At the GGA-PBEsol level, Tl2MoNaF6 [Fm-3m, No. 225] shows a lowest optical-branch frequency at the BZ center (negative for an imaginary mode) of -36.16 1/cm.